Calculated properties

Calculations on CaP3Rh4 (P4/mmm) with DFT (r2SCAN) yield a bulk modulus of 167 GPa.